Q: What does B2GP-PLYP-D3(BJ)//ωB97X-D3(BJ) give for the gas-phase dissociative electron attachment e⁻ + LaCp2H → LaCpH⁻ + Cp (remark: not checked against measurements)?
A: The thermochemical threshold energy at 0 K is 3.97 eV.

Q: What does r2SCAN ΔSCF on r2SCAN+rVV10 geometries give for a C atom (bonded to 3 C and Hf; one of 2 alike) of intact adsorbed Hf(MeCp)2Me(OMe) on am-Al2O3 with a surface OH concentration of 7.2 per nm² (θ = 0.45 nm⁻²) (remark: not checked against measurements; one small patch, and a learned potential made the glass; the surface is metastable, as it has a lower form; a bond of the surface opens)?
A: The core-level C 1s binding-energy shift (relative to C bonded to 3 C and Hf in gaseous Hf(MeCp)2Me(OMe)) is -0.42 eV, the initial-state part of the C 1s shift (relative to C bonded to 3 C and Hf in gaseous Hf(MeCp)2Me(OMe)) is 0.24 eV and the final-state (screening) part of the C 1s shift (relative to C bonded to 3 C and Hf in gaseous Hf(MeCp)2Me(OMe)) is -0.66 eV.